Calculated properties

O penetration TS at TiSi(210) (Si/Ti-terminated), axes b < c < a, the most weakly bound atom of an adsorbed layer of 5.1 O atoms/nm² (5 per cell), with the others left on the surface, between its most stable site up to 2.15 Å deep and that 2.15 to 4.3 Å deep by rev-vdW-DF2 → vibrational frequency of O in the fixed host (lower of two modes across the path) 523 cm⁻¹, vibrational frequency of O in the fixed host (higher of two modes across the path) 696 cm⁻¹
oxygen interstitial in the subsurface region of Cu(111), oxygen overlayer of 9.9 atoms/nm² (5 per cell), most loosely bound atom at its most stable interstitial site 2.15–4.3 Å deep, others left adsorbed by rev-vdW-DF2 (remark: the layer reconstructs the surface, and other reconstructions may be lower; a whole plane shifted sideways, so it may depend on the slab's size; metastable, as a structure with a displaced host atom lies lower) → vibrational frequency of O in the fixed host (lowest of three modes) 236 cm⁻¹, vibrational frequency of O in the fixed host (middle of three modes) 313 cm⁻¹, vibrational frequency of O in the fixed host (highest of three modes) 355 cm⁻¹